Computed values

a-HfO2 with an OH site density of 6.7 sites/nm², reaction O-H* + Hf(NMe2)4 → O-Hf(NMe2)3* + HNMe2 (Hf(NMe2)4 = tetrakis(dimethylamido)hafnium) at a full inhibitor layer of 1,2,4-triazole (bound by triazole + OH* → C2H2N3* + H2O; 4.2 per nm²), less one molecule per cell,, supercell area of 1.19 nm² by rev-vdW-DF2//r2SCAN+rVV10 (remark: not checked against measurements; one patch of a glass that a learned potential made; the top may be a constrained point on the way into the layer) → energy of the transition state with respect to the separated reactants -0.45 eV, TS energy on the inhibited surface relative to that on the uninhibited surface, each at its best site 1.22 eV
gas-phase negative ion formation via e⁻ + SbO2Cl → SbOCl⁻ + O by PBE0-D3(BJ)//ωB97X-D3(BJ) (remark: not checked against measurements) → thermodynamic energy threshold E_thr at 0 K 0.11 eV
BHF⁺ + H dissociation pathway of isolated BH2F⁺ by ωB97M-V//ωB97X-D3(BJ) (remark: not checked against measurements) → energy change on dissociation at 0 K 0.48 eV
bare amorphous InGaZnO4, surface Ga atom (bonded to 3 O, and to W of the adsorbate; 1.8 Å below the adsorbate-free surface's top heavy atom) beside intact adsorbed W(CO)6, coverage 0.86 per nm² by PBEsol ΔSCF on r2SCAN+rVV10 geometries (remark: its lab check passed, but had no case like this; one small patch, and a learned potential made the glass; its calibration, in a metal, may not carry over; a bond of the surface opens) → Ga 2p3/2 BE (vs. E_vac of the adsorbate-free surface, one-point calibration to experiment) 1122.78 eV
the aqueous equilibrium [NiF(H2O)5]⁺ ⇌ [NiF(OH)(H2O)4] + H⁺ by LC-ωPBE-D3(BJ)/SMD//B3LYP-D4 with no outer waters and a literature proton hydration energy (remark: the same calculation in ωB97M-V/SMD missed its lab check; the method's mean absolute error on like measurements is 4.1 log units) → pKa (25 °C) 13.7
quartz (silicon(IV) oxide) (space group P3_221), vacancy–Zr defect pair (Va_Si–Zr_Si), charge -1, spin 1/2, about C1 symmetry, nucleus: O with 1 O at 1.32 Å and 1 Zr at 2.42 Å, part of the defect and with the most spin by r2SCAN on HSE06 geometries → ¹⁷O quadrupolar coupling constant C_Q 17.7 MHz, spin density integrated over the atom's Voronoi cell 0.636 electrons
dissociation of adsorbed NH2 into adsorbed NH and H on Mo(321) by r2SCAN+rVV10//rev-vdW-DF2 (remark: the same calculation in rev-vdW-DF2 missed its lab check) → energy barrier for the surface reaction from the adsorbed initial state 1.09 eV
decomposition of adsorbed CH2C(CH)OH to adsorbed CH2COH and adsorbed CH on the Ir(111) surface by optB88-vdW//rev-vdW-DF2 (remark: not checked against measurements) → surface reaction energy ΔE, each adsorbate in its own cell -0.47 eV
gas-phase dissociative ionization e⁻ + 1,3,5-C6H3F3 → C6H3F2⁺ (SMILES Fc1c[c]cc(F)c1) + F + 2 e⁻, parent molecule: 1,3,5-trifluorobenzene by r2SCAN-D4//ωB97X-D3(BJ) → thermodynamic energy threshold E_thr at 0 K 14.23 eV
the gas-phase dissociative ionization e⁻ + ZrHCl → ZrH⁺ + Cl + 2 e⁻ by B2GP-PLYP-D3(BJ)//ωB97X-D3(BJ) (remark: not checked against measurements) → thermodynamic energy threshold E_thr at 0 K 11.82 eV
an isolated pair of neutral F and Zr atoms, lowest electronic state found, spin-unrestricted by scalar-relativistic r2SCAN → excess of α over β electrons at an interatomic distance of 1.6 Å 3
a-Al2O3 with an OH site density of 7.2 sites/nm², reaction AlMe3 → AlMe2* + Me* (AlMe3 = trimethylaluminium) at a full inhibitor layer of aniline (bound by aniline + OH* → C6H6N* + H2O; 4.5 per nm²), less one molecule per cell,, supercell area of 1.11 nm² by rev-vdW-DF2//r2SCAN+rVV10 (remark: not checked against measurements; one patch of a glass that a learned potential made; the slab has a lower form) → energy of the transition state with respect to the separated reactants -0.41 eV, activation barrier from the adsorbed state 0.43 eV, TS energy on the inhibited surface relative to that on the uninhibited surface, each at its best site 0.63 eV, reaction energy from the separated reactants to the adsorbed products -1.06 eV
wurtzite Al0.75Sc0.25N containing 12.5 at.% lutetium relative to total cations, relaxed lattice parameters and positions (zero stress), one Al30Sc12Lu6N48 SQS, no configurational averaging by r2SCAN+rVV10 → CN_eff(Al) 4.0, mean bond length around Al 1.910 Å, CN_eff(Lu) 4.1, mean bond length around Lu 2.162 Å, CN_eff(Sc) 4.0, mean bond length around Sc 2.089 Å
the reaction AlBr3* → AlBr2* + Br* on Al/Sc-terminated Al3Sc(111) by harmonic transition-state theory on rev-vdW-DF2 (remark: this method missed its lab check on barriers) → base-10 logarithm of the forward reaction rate constant in s⁻¹ at 200 °C 11.7, base-10 logarithm of the forward reaction rate constant in s⁻¹ at 300 °C 11.9, base-10 logarithm of the forward reaction rate constant in s⁻¹ at 400 °C 12.0, log10 of the reverse rate constant in s⁻¹ at 300 °C, per site at unit coverages 10.0, log10 of the reactive sticking coefficient at 300 °C 0.0
clean Ru(0001), MoO2Cl2 adsorbed on a full inhibitor layer of aniline (bound by aniline → C6H6N* + ½ H2; 1.9 per nm²), supercell area of 1.57 nm² by transition-state theory on r2SCAN+rVV10 (remark: not checked against measurements; with estimated vibrations) → Arrhenius activation energy for molecular desorption (400 °C) 3.12 eV, log₁₀ of the Arrhenius prefactor for desorption of the intact molecule, in s⁻¹, at 400 °C 17.4, log10 of the molecular desorption rate constant in s⁻¹ at 250 °C -12.7, log10 of the molecular desorption rate constant in s⁻¹ at 400 °C -6.0, log10 of the molecular desorption rate constant in s⁻¹ at 550 °C -1.7
H-terminated Si(100)-(2×1) (initially one H per dimer atom) with 6.8 H atoms per nm² replaced by F, recoil ejection of F from the surface, fluorine at the very top of the slab, attached through 1 F–Si bond, recoiling perpendicularly outward, 0 K, 1.18 nm² cell by RPBE on r2SCAN geometries (remark: the same calculation in r2SCAN missed its lab check on differences between elements' cohesive energies) → vertical dissociation energy for removing a neutral fluorine atom at fixed geometry 5.50 eV